According to r2SCAN+rVV10, SrAl2Sb2O7 (R32) has a r2SCAN+rVV10 work of adhesion Wad with Ag(111) of 0.54 J/m^2.